Computed values

pristine Ru(0001), reaction HfCp(NMe2)3 → Hf(C5H5)(NMe2)2* + NMe2* (HfCp(NMe2)3 = (cyclopentadienyl)tris(dimethylamido)hafnium) at a full inhibitor layer of thiophene (bound by thiophene → C4H4S*; 2.5 per nm²), less one molecule per cell,, in-plane cell area 1.57 nm² by rev-vdW-DF2//r2SCAN+rVV10 (remark: not checked against measurements) => ΔE_rxn (separated reactants → adsorbed products) 0.01 eV
amorphous oxide with a metal composition of In:Ga:Zn = 1:3:2, O atom (bonded to 3 Ga at 1.85 to 1.92 Å), melt-quench model no. 1, without defects by HSE06 on r2SCAN geometries (remark: such values missed their lab check; a learned potential made the glass) => ¹⁷O C_Q 5.64 MHz
amorphous oxide with a metal composition of In:Ga:Zn = 3:1:2, O atom (of a hydroxyl; neighbours Zn at 2.05 Å (which has 4 O), In at 2.39 Å (4 O), In at 2.64 Å (6 O); H at 0.977 Å; 0.98 Å from the defect) at interstitial H (charge -1; as a hydroxyl; nearest metals Zn at 2.3 Å, Zn at 2.5 Å, In at 2.6 Å, In at 2.6 Å and In at 2.9 Å) by r2SCAN (remark: not checked against measurements; a learned potential made the glass; it may ionize in a larger cell; metals trap two of the electrons, and in HSE06 such forms are almost never as stable as charge +1; without the cell's charged background, about 0.2 eV higher per unit of positive charge; with the core hole its sign may differ) => O 1s binding energy shift without final-state effects, relative to the O average in the defect-free film 0.41 eV, initial-state O 1s core-level binding energy shift relative to the same atom in the defect-free structure 1.12 eV
pair of neutral H and B atoms in vacuum, spin treatment: unrestricted, state: lowest found by scalar-relativistic r2SCAN => twice the total spin projection (2S_z) at 0.05 Å 2, twice the total spin projection (2S_z) at 0.07 Å 2, twice the total spin projection (2S_z) at 0.1 Å 2, twice the total spin projection (2S_z) at 0.125 Å 2, twice the total spin projection (2S_z) at 0.15 Å 2, twice the total spin projection (2S_z) at 0.2 Å 2
(0001) face of beta-Si3N4 carrying 6.0 NH2 sites and 6.0 NH sites per nm², band of the bend of NH bonded to two Si (one mode per cell) at the reacting site after the step N-H* + Hf(OMe)4 → N-Hf(OMe)3* + MeOH, 1.5 nm² per periodic cell by PBEsol (remark: not checked against measurements; the product may have lower forms; rough, from few k-points) => per-cell infrared absorption intensity summed over x and y in the surface plane 160 km/mol
ZnInGaO4 in R3m, rhombohedral, Al dopant on a Zn site (Al(Zn)) by HSE06 => nearest-neighbour distance dNN of Al (neighbour: O), charge +1 1.81 Å, off-center distance of the Al dopant, charge state +1 0.05 Å
CHCHCHCHCH* dissociation into CHCHCCHCH* and H* on the Si-terminated C49-TiSi2(021) surface (a < c < b) by RPBE//rev-vdW-DF2 (remark: not checked against measurements) => reaction energy relative to isolated adsorbed species, without coadsorbate interactions -0.84 eV
pristine Cu(111), inhibitor layer of 1,3-dimethylimidazol-2-ylidene (bound by IMe → C5H7N2* + ½ H2), in-plane cell area 1.48 nm² by RPBE//r2SCAN+rVV10 (remark: r2SCAN+rVV10 missed its lab check on layers' densities and losses) => stepwise reaction energy per added molecule for a coverage increase from 0 to 0.7 molecules/nm² 0.17 eV, stepwise reaction energy per added molecule for a coverage increase from 0.7 to 1.3 molecules/nm² 0.51 eV, stepwise reaction energy per added molecule for a coverage increase from 1.3 to 2 molecules/nm² 0.69 eV, stepwise reaction energy per added molecule for a coverage increase from 2 to 2.7 molecules/nm² 0.90 eV, stepwise reaction energy per added molecule for a coverage increase from 2.7 to 3.4 molecules/nm² 1.98 eV, stepwise reaction energy per added molecule for a coverage increase from 3.4 to 4 molecules/nm² 3.00 eV
SiO2/4H-SiC (polar faces, model 4), C atom (bonded to 3 C at 1.63 to 1.64 Å and 1 Cl at 1.79 Å; bonded to the added Cl; 0.9 Å into the 4H-SiC from the interface at the Si face (0001) of 4H-SiC) at a C dangling bond (backed by three C, a C on a Si site of the top layer) with added Cl (charge 0; at the interface at the Si face (0001) of 4H-SiC) in a stack by HSE06 ΔSCF (remark: atoms' shifts narrowly missed their lab check; one small model of the interface) => C 1s core-level shift (CLS) referenced to the same atom in the defect-free cell 1.36 eV
wurtzite AlN in P63mc, hexagonal, Si dopant on a N site (Si(N)), net magnetization 0 μB (q = +5), 1 μB (q = +4), metastable geometry for q = +4 by r2SCAN (remark: the same atoms are lower as another defect; it has rearranged away from the named sites; one charge is never the lowest (negative U); an unsure charge correction; such values missed their lab check) => Franck–Condon relaxation energy in charge state +5 after a vertical transition from charge state +4 2.00 eV, Franck–Condon relaxation energy in charge state +4 after a vertical transition from charge state +5 1.45 eV
monoclinic HfO2 in P21/c, P on O's site, on the O site with 4 Hf neighbours at a mean 2.20 Å, net spin 0 μB at charge +3 and 1 μB at charge +2, in a metastable form at charge +2 by r2SCAN (remark: it has rearranged away from the named sites; one charge is never the lowest (negative U); such energies were too low in their lab check) => vertical optical transition energy for electron ionization at q = +2 2.02 eV
decomposition SiF2N(CH3)2* → SiFN(CH3)2* + F* over Si-terminated IrSi(011), indexed with b < a < c by r2SCAN+rVV10//rev-vdW-DF2 (remark: not checked against measurements) => reaction energy relative to isolated adsorbed species, without coadsorbate interactions -0.21 eV
the gas-phase reaction Y(NEtMe)3 → Y(NHMe)(NEtMe)2 + C2H4 by PBE0-D3(BJ) (remark: not checked against measurements) => molar enthalpy of reaction, Δ_rH_m, at 298 K 97.2 kJ/mol, ΔS(298 K, 1 bar) for the reaction 184 J/(mol K)
distorted form of the adsorbate-free c-TaN(100) surface, O atom (bonded to H and C, and to Ta of the surface) of intact adsorbed iPrOH, at a coverage of 0.65/nm² by r2SCAN ΔSCF on r2SCAN+rVV10 geometries (remark: not checked against measurements; the thin slab distorts; the surface is metastable, as it has a lower form; the slab is probably too thin, so it may be 0.4 eV off) => core-level O 1s binding-energy shift (relative to O bonded to H and C in gaseous iPrOH, after adding the adsorbate-free surface's work function) -0.82 eV, initial-state part of the O 1s shift (relative to O bonded to H and C in gaseous iPrOH, after adding the adsorbate-free surface's work function) 2.00 eV, final-state (screening) part of the O 1s shift (relative to O bonded to H and C in gaseous iPrOH, after adding the adsorbate-free surface's work function) -2.82 eV
TiSi2O6 in the amorphous state, one H2 molecule, transition state at the bottleneck of one cell, in a ring of 3 Ti, 3 Si and 6 O atoms, centered 2.16 Å from the nearest atom of the unperturbed glass, shortest contact H–O 2.19 Å by r2SCAN+rVV10 (remark: a learned potential made the glass) => atoms-in-molecules (AIM) net molecular charge -0.01 e, separation of the bonded atoms in the molecule 0.738 Å, largest shift in position of a host atom 0.28 Å, glass strain energy 0.13 eV
the aqueous cleavage of the Si-O bond of Si(OH)3-OTi(OH)3 (a cluster model of a silicate of Ti) by acid hydrolysis with H3O⁺, 3 further explicit waters, etchant at 1 mol/L, associative path by r2SCAN-D4/SMD//B3LYP-D4 (remark: this method missed its lab check; in ωB97M-V/SMD it lies below a neighboring minimum, so is no barrier from that side; includes the metal's uptake of water; the metal may hold too few waters; forms with a further bridge, which can be much lower, were left out) => Gibbs free energy change from the isolated reactants to the second transition state (hydrogen transfer) at 25 °C 52.7 kJ/mol
diamond cubic Si in Fd-3m, B on Si's site next to Zn on Si's site, charge 0, spin 1/2, about Cs symmetry, nucleus: Si with 4 Si at 2.35 to 2.36 Å, 3.79 Å from the atom with the most spin, mean of 2 alike by HSE06 (remark: the ground state is unsure; probably depends on the cell's size) => spin density integrated over the atom's Voronoi cell 0.017 electrons, s-projected spin magnetization within the atom's PAW sphere 0.001 electrons, p-orbital spin population in the atom's PAW sphere 0.008 electrons
pair of neutral Ar and Rb atoms in vacuum, spin treatment: unrestricted, state: lowest found by scalar-relativistic r2SCAN (remark: spin-contaminated, so the true ground state's may differ) => twice the total spin projection (2S_z) at 1.3 Å 1
2H-MoTe2, Re dopant on a Mo site (Re(Mo)) by DD-RSH-CAM => nearest-neighbour distance dNN of Re (neighbour: Te), charge -1 2.61 Å, off-center distance of the Re dopant, charge state -1 0.30 Å
hydroxylated wurtzite ZnO(10-10) surface with 3.0 terminal OH, 3.0 bridging OH and 3.0 adsorbed H2O per nm², band of the rock of OH2 bonded to Zn (mixed with the wag of OH2 bonded to Zn; bend of OH bonded to three Zn; 4 modes per cell), 1.3 nm² per periodic cell by rev-vdW-DF2 (remark: such values missed their lab check in r2SCAN+rVV10) => harmonic band position averaged over modes with intensities as weights 1023 cm^-1
the gas-phase reaction HfI4 + Si(OH)2(OSiH3)2 → Hf(OSi(OH)(OSiH3)2)I3 + HI, second reactant: a molecular model of a geminal silanol; surface modeled: silica by ωB97M-V//ωB97X-D3(BJ) (remark: not checked against measurements; the new group bends back onto the metal, which a surface may not allow) => H(products) − H(reactants) at 298 K -38.2 kJ/mol, free enthalpy of reaction ΔrG at 100 °C and 1 bar -25.0 kJ/mol, free enthalpy of reaction ΔrG at 200 °C and 1 bar -21.1 kJ/mol, free enthalpy of reaction ΔrG at 300 °C and 1 bar -17.1 kJ/mol, free enthalpy of reaction ΔrG at 400 °C and 1 bar -13.2 kJ/mol
gas-phase dissociative ionization e⁻ + Si(OMe)2(OiPr) → Si(OMe)2⁺ + OiPr + 2 e⁻ by ωB97M-V//ωB97X-D3(BJ) (remark: not checked against measurements) => 0 K thermochemical limit for the reaction 11.30 eV
the gas-phase dissociation InCl(OH) → In(OH) + Cl by CCSD(T)//ωB97X-D3(BJ) (remark: not checked against measurements) => bond dissociation energy D_0 1.90 eV
a single Mo adatom on two layers of pseudomorphic Ag on Mo(110) by transition-state theory on RPBE with r2SCAN+rVV10's prefactor (remark: not checked against measurements; a lower site may have been missed; the added element's arrangement is assumed; the prefactor is assumed, and may be tenfold off) => atomic exchange rate per path, adatom with surface atom, at 25 °C 690000 s⁻¹, atomic exchange rate per path, adatom with surface atom, at 100 °C 1.4e+07 s⁻¹, atomic exchange rate per path, adatom with surface atom, at 250 °C 4.3e+08 s⁻¹, atomic exchange rate per path, adatom with surface atom, at 400 °C 2.9e+09 s⁻¹